## Cu<sub>2</sub>GeS<sub>4</sub>Sr (I-42m)
HSE06 results
onset of strong absorption (10 per μm): 3.361 eV
reflectance at 589 nm: 18.85 %
refractive index at 589 nm: 2.534
extinction coefficient at 589 nm: 0.000
refractive index at 193 nm: 2.476
extinction coefficient at 193 nm: 1.238

## Ru (Pm-3n)
PBEsol+DMFT results
largest lasting moment of a d shell in the paramagnet: 0.221 μB
largest instantaneous moment of a d shell: 1.611 μB
mass enhancement of the quasiparticles: 1.302

## LiHg<sub>2</sub>TlS<sub>4</sub> (lithium mercury thallium sulfide) (I-42m)
PBEsol results
remark: without LO-TO splitting
highest zone-center phonon: 367 cm-1

## intermetallic Mn<sub>4</sub>Pt<sub>2</sub>CuAg (C222), ε<sub>biax</sub> = +1% in the (001) plane
r²SCAN results
density of states within about 0.2 eV of the Fermi level: 0.365 states/eV per atom
largest spin moment on one atom: 3.797 μB

## Ge<sub>2</sub>Se<sub>3</sub>Sr (Immm)
HSE06 results
density: 5.136 g/cm³
mean distance to the nearest neighbour: 2.846 Å
lattice constant a: 4.126 Å
lattice constant b: 5.878 Å
lattice constant c: 12.53 Å
mean distance from the Ge site to its 6 nearest neighbours: 2.894 Å

## PtCu8 (I4/mmm)
EAM (force field) results
volume: 12 Å³/atom

## AgInGeS₄ (I4̄, No. 82)
PBEsol results
electron effective mass: 0.22 m_e

## intermetallic Mg<sub>4</sub>Pd<sub>2</sub>GaAl (P-62m)
PET-MAD-S 1.6 (machine-learned potential) results
shear modulus (Hill average): 41.42 GPa
Young's modulus (Hill average): 105.9 GPa
highest zone-centre vibration of the computed cell: 350.4 cm⁻¹
energy relative to the P-6m2 order: -3.323 meV/atom
Poisson's ratio (Hill average): 0.278
longitudinal speed of sound in a polycrystal: 5.340 km/s

## MgFe6As4 (P-6m2)
PBEsol+SOC results
magnetic moment: 0.2 μB/atom

## Sn<sub>4</sub>Si<sub>3</sub> (tin silicide) (R3m)
r²SCAN results
density of states within about 0.4 eV of the Fermi level: 0.098 states/eV per atom

## RbSr2BiO5 (Immm)
SevenNet-l3i5 (machine-learned potential) results
formation energy: -1.9 eV/atom

## intermetallic HfCo<sub>5</sub> (Cmmm)
HSE06 results
remark: doubtful: it includes the strain energy of another functional's geometry
formation energy: -0.1 eV/atom

## ZrNbO4 (R-3m), +2% uniaxial strain along [0001]
r²SCAN results
mean transverse strain: -0.799 %

## intermetallic TiRu<sub>2</sub>Al (P4/mmm)
BLYP results
calculated band gap: 0.0 eV

## tetragonal S<sub>2</sub>Si (I-42d)
r²SCAN results
electron effective mass: 0.51 m_e

## TiFe3Tl2 (P4/mmm)
PET-OMat-S (machine-learned potential) results
bulk modulus: 69 GPa

## SrCaMgH6 (P3m1)
r²SCAN results
elastic constant C13: 27.85 GPa
elastic constant C33: 97.00 GPa
elastic constant C44: 40.81 GPa
Poisson's ratio (Hill average): 0.187
longitudinal speed of sound in a polycrystal: 6.277 km/s
transverse speed of sound in a polycrystal: 3.894 km/s

## intermetallic TiTa<sub>2</sub>Mo (Fm-3m)
LAK results
density of states within about 0.4 eV of the Fermi level: 1.279 states/eV per atom

## MnSb<sub>4</sub>Se<sub>8</sub> (R-3m)
PBEsol results
magnetic moment: 0.3 μB/atom

## UBi2O6 (P-3m1), +3% biaxial strain in the (0001) plane
HSE06 results
electron effective mass: 3.72 m_e

## Ti<sub>2</sub>WP<sub>2</sub> (titanium tungsten phosphide) (P4/mbm)
PBEsol results
density of states within about 0.2 eV of the Fermi level: 0.571 states/eV per atom
shear modulus (Hill average): 112.9 GPa
Young's modulus (Hill average): 284.9 GPa
elastic constant C11: 352.8 GPa
elastic constant C12: 116.0 GPa
elastic constant C13: 142.9 GPa

## Bi<sub>3</sub>SbSeTe<sub>5</sub> (R3m), (0001) in-plane biaxial strain of +3%, no out-of-plane cell relaxation
rev-vdW-DF2 results
remark: doubtful: the gap is so narrow that the bands may be inverted
hole mass (harmonic mean over directions): 0.168 m_e

## Ga<sub>2</sub>In<sub>5</sub>NSb<sub>6</sub> (R3m)
PET-OMat-S (machine-learned potential) results
formation energy: 0.0 eV/atom

## Ni5CuSb2 (R-3m), R-3m order with 100% unlike pairs
HSE06 results
density of states within about 0.4 eV of the Fermi level: 0.385 states/eV per atom